amorphous InGaZnO4 (cooled at 3 K/ps), O atom (bonded to 1 In and 2 Ga; to 1 In, 2 Ga and 1 Zn without the defect; 3.81 Å from the defect) at interstitial H (charge -1; as a hydroxyl; nearest metals Ga at 2.4 Å, Ga at 2.4 Å, Zn at 2.5 Å, In at 3.1 Å and In at 3.2 Å) by HSE06 on r2SCAN geometries (remark: such values missed their lab check; a learned potential made the glass; metals trap two of the electrons, and in HSE06 such forms are almost never as stable as charge +1; includes a lasting rearrangement of the glass; the sign means little, as η is near 1) → ¹⁷O C_Q 4.39 MHz